Experiment gives Al3Pd (phase not stated) a density of 4.583 g/cm³ (X-ray). Within PBEsol, Al3Pd [Cmcm, no. 63] is found to have a mass density of 4.94 g/cm^3, an E_hull (compound itself excluded from the hull) of 35 meV per atom and a D(E_F) of 0.30 per eV per atom.